Formula, Symmetry, Theory, Result
Cs2HgIBr3, P21/m, r²SCAN+rVV10, formation energy from the elements -1.38 eV atom⁻¹
monoclinic Na₃Mn₂CrTe₆, No. 12, r²SCAN+rVV10, EFG Vzz (Mn) 0.28 ×10²¹ V/m²; Mn-site field-gradient asymmetry parameter 0.02; magnitude of e²qQ/h at the Mn site 2.23 MHz; highest NQR transition frequency for Mn 0.670 MHz; EFG Vzz (Cr) 0.46 ×10²¹ V/m²; Cr-site field-gradient asymmetry parameter 0.01